Simulation summary

r2SCAN meta-GGA run on ScCo2RhC in P4/mmm finished: solar-weighted absorptance of an optically thick sample = 48 %, visible light transmittance of a 10 nm film = 21 %, hyperbolic window width = 0.00 eV, mean ε2 over 800–2500 nm (interband only, no Drude term) = 29